compound, symmetry, system, theory, result
InRhIrTa, "I-4m2, no. 119", using the ZrIrRhIn cell parameters, DFT-LDA, density of electronic states g(E) within roughly 0.2 eV on either side of the Fermi level 0.853 states/eV per atom; average Fermi velocity 2.437 10⁵ m/s
GaInHf4N2, "P-6m2, no. 187", -, GGA-PBEsol, density of electronic states g(E) within roughly 0.2 eV on either side of the Fermi level 0.304 states/eV per atom; Hill shear modulus 102.6 GPa; Young's modulus E in the Hill approximation 254.8 GPa; c11 299.6 GPa; c12 87.16 GPa; c13 110.5 GPa
PbSn2Si, "R3m, no. 160", -, WC, density of electronic states g(E) within roughly 0.2 eV on either side of the Fermi level 0.160 states/eV per atom
Ca4SnP, P4/mmm, -, DFT-LDA, density of electronic states g(E) within roughly 0.2 eV on either side of the Fermi level 0.435 states/eV per atom
AlNi2Mo, "P4/mmm, no. 123", -, DFT-LDA, density of electronic states g(E) within roughly 0.2 eV on either side of the Fermi level 0.825 states/eV per atom
AgTi, "Pmma, no. 51", -, HSE, density of electronic states g(E) within roughly 0.2 eV on either side of the Fermi level 0.587 states/eV per atom; spin polarization near EF -7.66 %; highest spin moment of any atom 1.271 μB
GaZnIr2, "Fm-3m, no. 225", -, WC, density of electronic states g(E) within roughly 0.2 eV on either side of the Fermi level 0.240 states/eV per atom; average Fermi velocity 9.704 10⁵ m/s
ruthenium disulfide (RuS2), "P4_2/mnm, no. 136", -, WC, density of electronic states g(E) within roughly 0.2 eV on either side of the Fermi level 0.394 states/eV per atom
Ga2ZnCa, "R-3m, no. 166", -, HSE, density of electronic states g(E) within roughly 0.2 eV on either side of the Fermi level 0.297 states/eV per atom; average Fermi velocity 8.659 10⁵ m/s; Hill shear modulus 31.67 GPa; Young's modulus E in the Hill approximation 77.84 GPa; c11 109.5 GPa; c12 28.05 GPa
Y2Ag2Te, P-6m2, -, r²SCAN, density of electronic states g(E) within roughly 0.2 eV on either side of the Fermi level 0.917 states/eV per atom; Hill shear modulus 8.08 GPa; Young's modulus E in the Hill approximation 23.27 GPa; c11 91.88 GPa; c12 67.90 GPa; c13 51.42 GPa
W5Ta2, "R-3m, no. 166", -, WC, density of electronic states g(E) within roughly 0.2 eV on either side of the Fermi level 0.387 states/eV per atom
MoZrS2Te2, "P3m1, no. 156", -, SCAN+rVV10, density of electronic states g(E) within roughly 0.2 eV on either side of the Fermi level 0.338 states/eV per atom
VSb4, "C2/c, no. 15", -, GGA-PBEsol, density of electronic states g(E) within roughly 0.2 eV on either side of the Fermi level 0.546 states/eV per atom; spin polarization near EF -11.50 %; highest spin moment of any atom 0.689 μB
Pt2Te, "P6_3/mmc, no. 194", +4.5% axial strain in the [1-100] direction, GGA-PBEsol, density of electronic states g(E) within roughly 0.2 eV on either side of the Fermi level 0.488 states/eV per atom; strain energy 11.29 meV atom⁻¹; σ_uniaxial (tensile > 0) 4.348 GPa
PbVMg, "P4/nmm, no. 129", P = 4 GPa, GGA-PBEsol, density of electronic states g(E) within roughly 0.2 eV on either side of the Fermi level 0.601 states/eV per atom
ordered IrIn0.5Ga0.5, "P4/mmm, no. 123", -, vdW-DF-cx, density of electronic states g(E) within roughly 0.2 eV on either side of the Fermi level 0.337 states/eV per atom; average Fermi velocity 7.178 10⁵ m/s